{"compound": "the reaction Ti(C6H6)2(g) + 2 SiH3Cl(g) → TiSi2(s) + 2 C6H6(g) + 2 H2(g) + 2 HCl(g)", "method": "r2SCAN+rVV10//rev-vdW-DF2", "remark": "this method missed its lab check, putting depositions too far uphill", "electronic contribution to the reaction energy [eV]": -0.23, "reaction free energy ΔG(T = 200 °C, pi = 1 bar for each gas) [eV]": -1.93, "reaction free energy ΔG(T = 300 °C, pi = 1 bar for each gas) [eV]": -2.26, "reaction free energy ΔG(T = 400 °C, pi = 1 bar for each gas) [eV]": -2.60}
{"compound": "C-doped antipolar Pbca HfO₂ (3.12% of anion sites) with charge-compensating vacancies on 3.12% of the O sites", "system": "relaxed lattice, Hf₃₂C₂O₆₀ simulation cell", "method": "HSE06 on r2SCAN+rVV10 geometries", "remark": "not checked against measurements", "shift of the highest occupied level from its position in the polar Pca2_1 phase, using anion alignment [eV]": -1.71, "E_CBM − E_CBM(polar Pca21 phase), aligned at the anions [eV]": -0.02}
{"compound": "the reaction N2H4* → NH2NH* + H* on Ir(111) precovered with 7.8 Cl per nm²", "system": "1.03 nm² cell", "method": "harmonic transition-state theory on r2SCAN+rVV10//rev-vdW-DF2", "remark": "the same calculation in rev-vdW-DF2 missed its lab check on clean surfaces' barriers; the layer rearranges into a higher form than its reference, and a lower one may exist; the barrier may be too high, as the path starts above the reactants' lowest state; the search may have missed a lower arrangement of the layer", "log10(kf/s⁻¹) at 200 °C": -4.4, "log10(kf/s⁻¹) at 300 °C": -1.3, "log10(kf/s⁻¹) at 400 °C": 0.9}
{"compound": "amorphous Ga-Zn-O with Ga:Zn = 1:5", "system": "Zn atom (with a share of the trapped electrons; neighbours O at 1.94, 2.05 and 2.06 Å; nearest metal Zn at 2.52 Å; 2.62 Å from the defect) at interstitial H (charge -1; as a hydroxyl; nearest metals Ga at 2.2 Å, Ga at 2.5 Å, Zn at 2.6 Å, Zn at 2.6 Å and Zn at 2.9 Å)", "method": "LAK on r2SCAN geometries", "remark": "such values missed their lab check; a learned potential made the glass; it may ionize in a larger cell; metals trap two of the electrons, and in HSE06 such forms are almost never as stable as charge +1", "zinc-67 quadrupolar coupling C_Q [MHz]": -13.3, "EFG asymmetry parameter η": 0.54}
{"compound": "H-elimination step cyclo[C(O)CCH₂CH₂CHCCH₂CH₂]* → cyclo[C(O)CCHCH₂CHCCH₂CH₂]* + H* on an Pt(111) slab", "method": "RPBE//rev-vdW-DF2", "barrier height from the adsorbed reactant to the transition state [eV]": 0.58}
{"compound": "InGaZnO4", "space_group": "P2/m", "system": "Al on Zn's site next to Li on Zn's site, Ga and Zn ordered in rows, charge +1, spin 1/2, about C1 symmetry, nucleus: Li with 4 O at 1.92 to 2.04 Å, part of the defect, 2.01 Å from the atom with the most spin", "method": "PBEsol on HSE06 geometries", "a_iso(⁷Li) [MHz]": -2.11, "⁷Li dipolar hyperfine coupling T (A∥ = a_iso + 2T) [MHz]": 1.57, "e²qQ/h for ⁷Li [MHz]": -0.08, "Voronoi spin population of the atom [electrons]": -0.003}
{"compound": "amorphous In-Zn-O with In:Zn = 2:1", "system": "O atom (bonded to 3 In; 2.64 Å from the defect) at an O vacancy holding two H (charge 0; as two H on metals; the missing O was bonded to 4 In; nearest metals In at 1.7 Å, In at 2.4 Å, In at 2.4 Å, In at 2.8 Å and Zn at 3.7 Å)", "method": "LAK on r2SCAN geometries", "remark": "such values missed their lab check; a learned potential made the glass; includes a lasting rearrangement of the glass", "¹⁷O quadrupolar coupling constant C_Q [MHz]": 4.11}
{"compound": "hydroxylated bixbyite In2O3(111), with 3.4 bridging OH per nm²", "system": "reaction OH* + H2S → SH* + H2O (surface group's replacement), 1.78 nm² cell", "method": "transition-state theory on RPBE//r2SCAN+rVV10", "remark": "not checked against measurements; a barrierless path may exist; the product isn't quite the equation's; the saddle may be that of another motion", "log10 of the rate constant in s⁻¹ from an intermediate at 100 °C": 9.4, "log10 of the rate constant in s⁻¹ from an intermediate at 200 °C": 10.0, "log10 of the rate constant in s⁻¹ from an intermediate at 300 °C": 10.4, "log10 of the rate constant in s⁻¹ from an intermediate at 400 °C": 10.6}
{"compound": "amorphous 2:3:1 indium-gallium-zinc oxide", "system": "Ga atom (neighbours O at 1.92, 1.93 and 2.04 Å; H at 1.54 Å; nearest metal Ga at 3.15 Å; 1.54 Å from the defect) at an O vacancy with one H 2.3 Å away (charge 0; as H on metal; the missing O was bonded to 2 Ga and 1 Zn; the metals nearest to the vacant site are Ga at 1.6 Å, Zn at 2.6 Å, Ga at 2.9 Å, Zn at 3.4 Å and Ga at 3.4 Å)", "method": "r2SCAN meta-GGA", "remark": "not checked against measurements; a learned potential made the glass; this method's Ga and In couplings were 30 to 70% too small in two measured radicals; the isotropic part lacks core polarization; this form is never the stable one in HSE06", "Ga-69 isotropic HFCC [MHz]": 125, "⁶⁹Ga hyperfine tensor principal component with the smallest absolute value [MHz]": 119, "principal ⁶⁹Ga hyperfine coupling constant of intermediate magnitude [MHz]": 120, "principal ⁶⁹Ga hyperfine coupling constant of largest magnitude [MHz]": 136}
{"compound": "a-Si₃N₄ with NH₂ and NH surface densities of 4.3 and 4.3 nm⁻²", "system": "band of the Si-N stretch of NH bonded to Hf and Si (mixed with the bend of NH bonded to Hf and Si; one mode per cell) at the reacting site after the step N-H* + HfCl4 → N-HfCl3* + HCl, lateral cell size 1.2 nm²", "method": "rev-vdW-DF2", "remark": "not checked against measurements; one small patch, and a learned potential made the glass; the product may have lower forms", "IR band intensity per simulation cell (electric field along the surface normal) [km/mol]": 40}
{"compound": "initially bare Al(111), then modified (added Cl: 14.5 per nm²)", "system": "recoil ejection of Cl from the surface, kick along the outward normal to the Cl atom, which has 1 Cl-Al bond to the surface and is outermost, 0.83 nm² cell at 0 K, one trajectory after a recoil of 4.307 eV", "method": "r2SCAN molecular dynamics", "ejection angle from the surface normal as the Cl₃Al clears the surface [degrees]": 17, "parallel kinetic energy E∥ of Cl₃Al on clearing the surface [eV]": 0.05, "internal (rotational + vibrational) kinetic energy of the ejected Cl₃Al as it comes clear [eV]": 0.77, "slab kinetic energy at the moment of Cl₃Al escape [eV]": 0.47, "Δr_max of the slab atoms as the ejected Cl₃Al comes clear [Å]": 0.45}
{"compound": "adsorbate-free Cu(100)", "system": "reacted Sn(NMe2)4 (split into C6H18N3Sn (on Cu) and C2H6N (on Cu)), at a coverage of 0.99/nm²", "method": "r2SCAN on r2SCAN+rVV10 geometries", "remark": "other products may be lower", "work function after adsorption [eV]": 3.87}
{"compound": "bare WC(0001), ending in W", "system": "ordered monolayer of the phosphonic acid C6H7O3P (R-PO(OH)2 → RPO3H* + ½ H2, R = phenyl), surface density 3.9 molecules per nm², 2 in each cell", "method": "optB88-vdW on rev-vdW-DF2 geometries", "remark": "this kind of calculation missed its lab check; such changes were mostly too negative; noisy by about 0.05 eV", "work function shift ΔΦ on coating [eV]": -2.81}
{"compound": "Se-substituted polar orthorhombic ZrO₂ (Pca2_1) with Se on 3.12% of the anion sites", "system": "stress: 0, cell: Zr₃₂O₆₂Se₂, polarization switching: homogeneous, path: via tetragonal", "method": "DFT (PBEsol)", "remark": "not checked against measurements; the tetragonal structure is no minimum here, so the path may pass by others", "energy offset of the reversed-polarization state from the starting state, without dopant migration [meV per formula unit]": 0.0, "spontaneous polarization Ps (half the switched charge along c) [μC cm⁻²]": 62.7}
{"compound": "As at the coincidence interface of Cu(111) with Ru(0001)", "system": "one solute atom per 0.72 nm², matched at 13:12 surface cells, rotated by 16.1°, Ru strained by -2.7% and -2.7%", "method": "RPBE", "remark": "not checked against measurements; an idealized interface, with no sites tried inside the Ru", "E_seg at the most favorable segregation site, relative to a substitutional site in bulk Cu (negative if bound) [eV]": -0.44}
{"compound": "alpha-SnO", "space_group": "P4/nmm", "system": "N on O's site next to a vacancy of O, charge -1, atom: Sn with 1 N at 2.15 Å and 2 O at 2.27 to 2.32 Å, 2.2 Å from the defect", "method": "HSE06 ΔSCF on r2SCAN geometries", "remark": "such values missed their lab check, which had only other elements", "ΔBE(Sn 3d) vs. defect-free bulk [eV]": -0.83}
{"compound": "the gas-phase abstraction Ti(N(CH3)2)2Cl2 + SiCl3 → Ti(N(CH3)2)2Cl + SiCl4", "method": "transition-state theory with Eckart tunneling on PBE0-D3(BJ)//ωB97X-D3(BJ)", "remark": "not checked against measurements; overstated, as the saddle lies below the reactants", "common logarithm of the high-pressure limiting rate coefficient in cm³ molecule⁻¹ s⁻¹ at 100 °C": -16.0, "common logarithm of the high-pressure limiting rate coefficient in cm³ molecule⁻¹ s⁻¹ at 200 °C": -16.1, "common logarithm of the high-pressure limiting rate coefficient in cm³ molecule⁻¹ s⁻¹ at 300 °C": -16.1, "common logarithm of the high-pressure limiting rate coefficient in cm³ molecule⁻¹ s⁻¹ at 400 °C": -16.1}
{"compound": "P21/c monoclinic phase of ZrO₂ with C dopants at 1.56% of anion sites and charge-neutralizing O vacancies at 1.56% of sites", "system": "relaxed lattice, Zr₃₂CO₆₂ simulation cell", "method": "DFT-LDA", "remark": "not checked against measurements", "computed Eg (counting any defect levels) [eV]": 2.39}
{"compound": "Al adatom on monolayer MoS₂, biaxial tensile strain ε = 3%, single-adatom limit", "method": "rev-vdW-DF2", "remark": "the same calculation in r2SCAN+rVV10 missed its lab check on metal adatoms", "adatom adsorption energy, E_ads = E(slab+atom) − E(slab) − E(atom) [eV]": -1.906}
{"compound": "4H-SiC", "space_group": "P63mc", "system": "Ga on Si's site next to interstitial H, on the quasi-cubic site of Si, net spin 1 μB at charge -1 and 0 μB at charge -2", "method": "DD-r2SCAN", "remark": "one charge is never the lowest (negative U); the pair isn't bound at some charges; such values missed their lab check", "classical (Franck-Condon) emission energy for radiative electron capture at charge -1 [eV]": 0.94, "E_opt (vertical), electron photoionization to the conduction band from charge -2 [eV]": 2.43, "vertical transition energy for radiative hole capture, initial charge state -2 [eV]": 1.07, "optical ionization energy (vertical) for hole detrapping from charge -1 [eV]": 2.57}
{"compound": "amorphous Al2O3 with 7.2 OH per nm²", "system": "band of the O-H stretch of OH bonded to two Al (the higher in wavenumber of 2 such; one mode per cell), 1.1 nm² cell", "method": "r2SCAN+rVV10", "remark": "such values missed their lab check in r2SCAN+rVV10; one small patch, and a learned potential made the glass", "ω_harm [1/cm]": 3866, "anharmonic vibrational frequency in the Morse approximation [1/cm]": 3680, "harmonic wavenumber with deuterium substituted for hydrogen [1/cm]": 2816}
{"compound": "Ge on Ga's site with added H near the interface of amorphous HfO2 on amorphous InGaZnO4", "system": "2.9 Å into the amorphous InGaZnO4 from interface 1", "method": "HISS", "remark": "one site in one model; one charge is only metastable; the glass itself may hold the carrier; includes a wider rearrangement of the stack; the same calculation in HSE06 missed its lab check", "defect level (+2/+1) above EV of a-InGaZnO₄ [eV]": 3.91}
{"compound": "the gas-phase dissociative ionization e⁻ + BBr3(NHMe2) → BBr3 + HNMe2⁺ + 2 e⁻", "method": "ωB97M-V//ωB97X-D3(BJ)", "remark": "not checked against measurements", "thermodynamic threshold energy at 0 K [eV]": 9.67}
{"compound": "clean (010)-oriented NiSi surface (Pnma convention, b shorter than a and c)", "system": "O atom (bonded to C; O-C 1.14 Å) of intact adsorbed Ni(CO)4, at a coverage of 0.89/nm²", "method": "PBEsol ΔSCF on r2SCAN+rVV10 geometries", "remark": "not checked against measurements; the thin slab distorts; the surface is metastable, as it has a lower form; partly dissociated, with a bond stretched by over 18%; at best metastable, as a reacted form is lower; a charge-transfer final state, so the main line may lie higher", "O 1s binding energy shift relative to O bonded to C in gas-phase Ni(CO)₄ (work function of the adsorbate-free surface added) [eV]": -2.37}